First-principles data

Calculations on In$_{4}$Co$_{6}$AgAu (P3m1, #156) with DFT-PBEsol yield an atomic volume of 14.7 Å3/atom.